With HSE, we obtain for a Zr atom occupying a Si lattice site neighboring a Si vacancy defect in low quartz (silicon(IV) oxide) (-1 charge state, S = 1/2, symmetry close to C1) a net spin on all the O atoms of 1.00 electrons, a net spin on all the Si atoms of 0.01 electrons and a net spin on all the Zr atoms of 0.00 electrons. Calculations on a Sn atom occupying a Zn lattice site neighboring a Zn vacancy defect in wurtzite zinc monoxide (charge q = +2, electron spin 1, symmetry ≈ Cs) with DD-PBE0 on HSE06 geometries yield a net spin on all the O atoms of 1.96 electrons, a net spin on all the Sn atoms of 0.00 electrons and a net spin on all the Zn atoms of 0.04 electrons.